{"compound": "tetragonal intermetallic Cd2PtAg", "space_group": "P4/mmm", "method": "PET-MAD-S 1.6 (machine-learned potential)", "GH [GPa]": 29.75, "aggregate Young's modulus Y (VRH) [GPa]": 80.59, "stiffness matrix element C11 [GPa]": 133.0, "stiffness matrix element C12 [GPa]": 64.77, "stiffness matrix element C13 [GPa]": 82.87, "stiffness matrix element C33 [GPa]": 105.4}
{"compound": "BaMg2P2O8", "space_group": "P-3", "method": "WC", "compression modulus [GPa]": 75}
{"compound": "Mg2Zn2Se3Te", "space_group": "Cm", "method": "HSEsol", "remark": "doubtful", "harmonic mean of the directional hole effective masses [mₑ]": 0.328}
{"compound": "tetragonal intermetallic V5Al", "space_group": "P4/mmm", "method": "PET-OMat-S (machine-learned potential)", "average volume per atom [Å^3/atom]": 13.9}
{"compound": "rhombohedral SnPb3STe3", "space_group": "R3m", "system": "+2% [0001] uniaxial strain, lateral dimensions fixed", "method": "r2SCAN+rVV10", "strain energy per atom [meV atom⁻¹]": 2.233, "σ (uniaxial, tension positive) [GPa]": 1.000}
{"compound": "SeO2", "space_group": "Pmc21", "method": "HSE06+D3", "theoretical bandgap energy [eV]": 5.19}
{"compound": "orthorhombic BiGa2SbO8", "space_group": "Immm", "system": "with the lattice vectors of Al2BiSbO8", "method": "PBEsol", "remark": "without LO-TO splitting", "ω_max(Γ) [cm⁻¹]": 784}
{"compound": "trigonal B3P2Sb", "space_group": "P3m1", "system": "-0.75% isotropic strain within the (0001) plane", "method": "revTPSS", "average volume per atom [Å^3/atom]": 13.5}
{"compound": "orthorhombic intermetallic Ir5Tl", "space_group": "Cmmm", "method": "r2SCAN", "remark": "without LO-TO splitting", "ω_max(Γ) [cm⁻¹]": 184}
{"compound": "tetragonal Sr2LiAsO", "space_group": "P4/mmm", "method": "PBEsol", "average volume per atom [Å^3/atom]": 20.7}
{"compound": "FrCsAt2", "space_group": "P4/mmm", "system": "+1.6% biaxial strain in the (001) plane", "method": "r2SCAN", "average volume per atom [Å^3/atom]": 55.2}
{"compound": "tetragonal zinc thallium selenide ZnTl2Se4", "space_group": "I-42m", "method": "PBEsol", "remark": "without LO-TO splitting", "ω_max(Γ) [cm⁻¹]": 204}
{"compound": "tetragonal magnesium yttrium silicide Mg2YSi2", "space_group": "P4/mmm", "system": "+0.8% isotropic strain within the (001) plane", "method": "r2SCAN", "density of states N(E) averaged over approximately EF ± 0.2 eV [states/eV per atom]": 0.309, "strain energy per atom [meV atom⁻¹]": 1.397, "average in-plane stress (tensile positive) [GPa]": 1.329}
{"compound": "monoclinic SnLi2GeSe3S", "space_group": "Cm", "system": "-1.6% isotropic strain within the (100) plane", "method": "PBE0", "theoretical minimum vertical band gap [eV]": 3.124}
{"compound": "CaLaPdZn", "space_group": "Amm2", "method": "HSE06", "theoretical bandgap energy [eV]": 0.00}
{"compound": "TaRu5", "space_group": "P4/mmm", "method": "PET-MAD-S 1.6 (machine-learned potential)", "average volume per atom [Å^3/atom]": 14.3}